DFT results

Sc2HfPt3 (Immm); r²SCAN; electrons per atom (filled shells, Sc 3d): 1.7; band centre from the Fermi level (filled shells, Sc 3d): -2.35 eV; electrons per atom (filled shells, Hf 5d): 3.0; band centre from the Fermi level (filled shells, Hf 5d): -3.53 eV; electrons per atom (filled shells, Pt 5d): 8.9; band centre from the Fermi level (filled shells, Pt 5d): -3.82 eV
RbTlBeBr4 (P21/m); r2SCAN+rVV10; theoretical least direct gap with spin-orbit coupling: 4.20 eV